formula; symmetry; system; method; BEEF-vdW adsorption energy of CH3 [eV]
C40 vanadium disilicide(0001) surface; P6422; slab: large; BEEF-vdW, on RPBE's structures; 0.47